DFT results

Q: What does transition-state theory on r2SCAN+rVV10 give for the reaction Si-H* + MoCl5 → Si-Cl* + MoHCl4 at a full inhibitor layer of (dimethylamino)trimethylsilane (bound by SiMe3(NMe2) + H* → SiC3H9* + C2H7N; 3.4 per nm²), less one molecule per cell, on Si(100)-(2×1), with one OH and one H on each dimer, and every OH on the same side of the row (1.18 nm² cell, gas at 10 Pa) (remark: not checked against measurements; an unconfirmed saddle; with estimated vibrations)?
A: The log10 of the reverse rate constant in s⁻¹ (400 °C) is 4.3 and the log10 of the reaction probability per collision (400 °C) is -7.3.

Q: What does transition-state theory on r2SCAN+rVV10 give for the reaction Hf(NMe2)4 → C8H23HfN4* + H* (by C-H scission; Hf(NMe2)4 = tetrakis(dimethylamido)hafnium) at a full inhibitor layer of pentanenitrile (bound by BuCN → C5H8N* + ½ H2; 2.7 per nm²), less one molecule per cell, on bare tungsten(110) (10 Pa gas pressure, 1.48 nm² cell) (remark: not checked against measurements; an unconfirmed saddle; other bonds change too; with estimated vibrations)?
A: The log10 of the reverse rate constant in s⁻¹ (250 °C) is -1.4.

Task: estimate the transition-state theory on rev-vdW-DF2//r2SCAN+rVV10 result for the reaction Ru(EtCp)2 → Ru(EtCp)* + EtCp* (Ru(EtCp)2 = bis(ethylcyclopentadienyl)ruthenium) on bare iridium(111) (10 Pa gas pressure, 1.02 nm² cell) (remark: this method missed its lab check on sticking probabilities; a higher saddle may lie on the way; crowded by its periodic images).
Answer: log10 of the reverse rate constant in s⁻¹ (250 °C) 4.2 and log10 of the reaction probability per collision (250 °C) 0.0

Task: estimate the transition-state theory on HSE06-D3(BJ)//r2SCAN+rVV10 result for the reaction MoCl5 → MoCl4* + Cl* at a full inhibitor layer of acetic acid (bound by AcOH + OH* → C2H3O2* + H2O; 4.1 per nm²) on a-MoO₃ with 4.1 OH/nm² (Mo native oxide model) (10 Pa gas pressure, 1.46 nm² cell) (remark: not checked against measurements; a product has no bond to the surface, and might desorb; a structure isn't fully relaxed; from a constrained structure, not a true saddle; its electronic state is in doubt; may be too low, as electrons probably enter the slab's coarsely sampled conduction band; one patch of a glass that a learned potential made; the reference layer relaxed to a lower form; the top may be a constrained point on the way into the layer; with estimated vibrations).
Answer: log10 of the reverse rate constant in s⁻¹ (400 °C) 7.0

Q: What does transition-state theory on optB88-vdW//r2SCAN+rVV10 give for the reaction C2F3O* + H2 → C2HF3O + H* at a full inhibitor layer of CF3COOH (bound by CF3COOH → C2OF3* + O* + ½ H2; 3.9 per nm²) on bare Mo(110) (1.54 nm² cell, gas at 10 Pa) (remark: r2SCAN+rVV10 missed its lab check on layers' densities and losses; a lower path may exist)?
A: The log10 of the reverse rate constant in s⁻¹ (250 °C) is 6.4 and the log10 of the reaction probability per collision (250 °C) is -9.4.

Task: estimate the transition-state theory on rev-vdW-DF2//r2SCAN+rVV10 result for the reaction [CH3O3S]* + Ru(tmm)(CO)3 → [CH3O3S]Ru(tmm)(CO)2* + CO (Ru(tmm)(CO)3 = tricarbonyl(trimethylenemethane)ruthenium) at a full inhibitor layer of methanesulfonic acid (bound by MeSO3H → CH3SO3* + ½ H2; 5.6 per nm²) on clean TiN(100) surface (10 Pa gas pressure, 1.78 nm² cell) (remark: not checked against measurements; with estimated vibrations).
Answer: log10 of the reverse rate constant in s⁻¹ (250 °C) 8.2, Arrhenius activation energy of desorption of the gaseous product (250 °C) 0.16 eV, log10 of the rate constant of desorption of the gaseous product in s⁻¹ (250 °C) 12.5 and log10 of the reaction probability per collision (250 °C) -21.5

Task: estimate the transition-state theory on optB88-vdW//r2SCAN+rVV10 result for the reaction O-H* + Ru(EtCp)2 → O-Ru(EtCp)* + EtCpH (Ru(EtCp)2 = bis(ethylcyclopentadienyl)ruthenium) at a full inhibitor layer of aniline (bound by aniline + OH* → C6H6N* + H2O; 3.3 per nm²), less one molecule per cell, on hydroxylated hexagonal La2O3(0001), with 10.0 OH per nm² (1.20 nm² cell, gas at 10 Pa) (remark: not checked against measurements; other bonds change too; the slab has a lower form; the surface has many forms, and lower ones may exist; with estimated vibrations).
Answer: log10 of the reverse rate constant in s⁻¹ (250 °C) 10.3

Task: estimate the transition-state theory on r2SCAN+rVV10 result for the reaction O-H* + Ru(acac)2(CO)2 → O-Ru(acac)(CO)2* + Hacac (Ru(acac)2(CO)2 = bis(acetylacetonato)dicarbonylruthenium) at a full inhibitor layer of (dimethylamino)trimethylsilane (bound by SiMe3(NMe2) + H* → SiC3H9* + C2H7N; 2.8 per nm²), less one molecule per cell, on amorphous SiO₂ with 4.1 OH/nm² (10 Pa gas pressure, 1.45 nm² cell) (remark: not checked against measurements; from a constrained structure, not a true saddle; one patch of a glass that a learned potential made; the slab has a lower form; the top may be a constrained point on the way into the layer; with estimated vibrations).
Answer: log10 of the reverse rate constant in s⁻¹ (250 °C) 10.7 and log10 of the reaction probability per collision (250 °C) -10.7